Computed values

r²SCAN gives Na8AuSc7O16 in C2/m a formation enthalpy of -2.8 eV/atom. r²SCAN gives KNaGdTaO5 in P4/nmm a formation enthalpy of -3.0 eV/atom.